CsCdBr3 (P63/mmc), Sb substituting for Cd, 1 in 6
functional: PBEsol
substitutional energy: 2.56 eV

pyrite-type CdS2 (Pa-3), Se substituting for S, 1 in 16
functional: r2SCAN
substitutional energy: 0.15 eV

monoclinic Nb2TaN3 (Cm), substitutional C impurity at the N site (CN) (next to 3 Nb and 3 Ta), substituted fraction x = 1/18
functional: PBEsol
substitutional energy: 1.91 eV

rhombohedral Al2NP (R3m), substitutional Si impurity at the P site (SiP), substituted fraction x = 1/7
functional: r2SCAN+D3(BJ)
remark: doubtful: it includes the strain energy of another functional's geometry
substitutional energy: 2.78 eV

wurtzite SnC (P63mc), substitutional Al impurity at the Sn site (AlSn), substituted fraction x = 1/18
functional: PBEsol
substitutional energy: -0.54 eV

rutile SnO2 (P42/mnm), N substituting for O, 1 in 32
functional: LDA
remark: doubtful: it includes the strain energy of another functional's geometry
substitutional energy: 4.33 eV

Al2Bi2Te3 (R-3m), Br substituting for Te (3-fold site), 1 in 12
functional: PET-OMat-S (machine-learned potential)
substitutional energy: -0.62 eV

cubic TaC, substitutional Cl impurity at the C site (ClC), substituted fraction x = 1/16
functional: SevenNet-l3i5 (machine-learned potential)
substitutional energy: 2.63 eV

monoclinic Ge4SSe2Te (Pm), substitutional As impurity at the Se site (AsSe) (site 1 of 2), substituted fraction x = 1/8
functional: r2SCAN+rVV10
remark: doubtful: it includes the strain energy of another functional's geometry
substitutional energy: 1.13 eV

Ge3Si (R-3m), Al substituting for Si, 1 in 8
functional: PET-OMAD-S (machine-learned potential)
substitutional energy: 0.30 eV

trigonal Hf4S2Se3Te3 (P3m1), substitutional Zr impurity at the Hf site (ZrHf) (site 3 of 4), substituted fraction x = 1/12
functional: r2SCAN+D3(BJ)
substitutional energy: -0.13 eV

orthorhombic Sn2GeSiO8 (Cmmm), substitutional In impurity at the Sn site (InSn), substituted fraction x = 1/4
functional: SevenNet-l3i5 (machine-learned potential)
substitutional energy: 1.44 eV